Calculated properties

Crystal & Space group & Functional & Remark & Result \\
\hline
NbCo₂B₂ & I4/mmm, tetragonal & r2SCAN & - & C11 498 GPa; C12 219 GPa; C13 184 GPa; C33 532 GPa; C44 211 GPa; C66 250 GPa \\
Zr₂CuSi₂ & C2/m, monoclinic & r2SCAN & - & C46 1.0 GPa \\
CsCl-type RhIn & Pm-3m & r2SCAN & elastically unstable & C11 161 GPa; C12 179 GPa; C44 87.0 GPa \\
Mg₄In₄Sn₅ & I4/m, tetragonal & r2SCAN & elastically unstable & C11 49.4 GPa; C12 48.5 GPa; C13 44.0 GPa; C33 57.3 GPa; C44 7.4 GPa; C66 6.2 GPa \\
CrRh₅Al₄ & P4/mmm, tetragonal & r2SCAN & - & C11 338 GPa; C12 118 GPa; C13 158 GPa; C33 290 GPa; C44 128 GPa; C66 122 GPa \\
MgNbPd₆ & P4/mmm, tetragonal & r2SCAN & - & C11 236 GPa; C12 148 GPa; C13 136 GPa; C33 222 GPa; C44 100 GPa; C66 102 GPa \\
Fe2Zn3 & I4/mmm & r2SCAN & - & C11 266 GPa; C12 23.5 GPa; C13 89.8 GPa; C33 178 GPa; C44 68.7 GPa; C66 8.4 GPa \\
Ca₂PdPt₂ & Immm, orthorhombic & r2SCAN & - & C44 24.5 GPa; C55 17.9 GPa; C66 44.4 GPa \\
Ho₅Os₄Ge₁₀ & P4/mbm, tetragonal & r2SCAN & - & C11 226 GPa; C12 79.0 GPa; C13 86.4 GPa; C33 204 GPa; C44 38.5 GPa; C66 61.5 GPa \\
MgAgZnAl₂ & I4mm, tetragonal & r2SCAN & elastically unstable & C11 51.6 GPa; C12 108 GPa; C13 53.7 GPa; C33 139 GPa; C44 21.7 GPa; C66 34.6 GPa \\
Ti4Ge3Si & P21/m & r2SCAN & - & C44 134 GPa; C55 79.9 GPa; C66 69.4 GPa; C15 2.6 GPa; C25 0.9 GPa; C35 2.1 GPa \\
rubidium hexafluororuthenate(V) (RbRuF₆) & R3̄m, rhombohedral & r2SCAN & - & C11 39.4 GPa; C12 15.3 GPa; C13 6.6 GPa; C33 38.0 GPa; C44 4.1 GPa; C14 -0.8 GPa \\